Calculated properties

According to N12, Ba₂Sr₂O₃ in Cmm2 (remark: doubtful: the gap is so narrow that the bands may be inverted) has a harmonic mean of the directional hole effective masses of 0.940 m0.

At the DFT-LDA level, a neutral vacancy on the indium sublattice (site 1 of 4) in ZnIn₅Te₈ in C2 (28-atom simulation cell) shows a DOS within ~0.4 eV of EF of 0.286 states/eV per atom.

According to r2SCAN meta-GGA, the (100) surface of CdSnO₂ in P2₁/m (11.9 Å thick film) has a conduction band minimum below the vacuum level of 3.19 eV.

At the HSE06 hybrid DFT level, the (100) surface of SrCu₂SiS₄ in I4̄2m (15.3 Å thick film) shows a VBM depth below vacuum of 5.58 eV.